DFT results

YAl3Ga2N6 (yttrium aluminum gallium nitride) [P3m1], biaxially strained by -3.6% in the (0001) plane, cell otherwise fixed by DFT (PBEsol) → energy relative to the unstrained structure 48.88 meV/atom, half-trace of the in-plane stress tensor (compression negative) -24.41 GPa
Pb3S2Se [P-3m1], under uniaxial strain of +1.5% in the [0001] direction by r2SCAN meta-GGA → energy relative to the unstrained structure 1.007 meV/atom, σ (uniaxial, tension positive) 0.809 GPa
Cd3Zn3STe5 [Cm], -1.5% (001) biaxial strain by PET-OMAD-S (machine-learned potential) → energy relative to the unstrained structure 3.730 meV/atom, half-trace of the in-plane stress tensor (compression negative) -1.379 GPa
ordered GaTe0.25Se0.75 [P3m1], under uniaxial strain of -2.25% in the [1-100] direction by PBE+D3(BJ) → energy relative to the unstrained structure 3.575 meV/atom, σ (uniaxial, tension positive) -1.857 GPa
hexagonal diamond Si [P63/mmc], under uniaxial strain of -1% in the [1-100] direction by modified Tersoff (force field) → energy relative to the unstrained structure 1.085 meV/atom, σ (uniaxial, tension positive) -1.729 GPa
2H-GaSb, +2% (10-10) biaxial strain by PBEsol+D3(BJ) → energy relative to the unstrained structure 7.568 meV/atom, half-trace of the in-plane stress tensor (compression negative) 2.206 GPa
HfZrO4 [P-4m2], -0.5% biaxial strain in the (110) plane by DFT (PBE) → energy relative to the unstrained structure 0.767 meV/atom, half-trace of the in-plane stress tensor (compression negative) -1.974 GPa
6H-SiC [P63mc], biaxially strained by +4.5% in the (0001) plane, cell otherwise fixed by MEAM (force field) → energy relative to the unstrained structure 72.69 meV/atom, half-trace of the in-plane stress tensor (compression negative) 22.72 GPa